## Sn2GeSe6 (space group P-31m)
SevenNet-0+D3(BJ) (machine-learned potential) results
volume: 25.3 Å³ per atom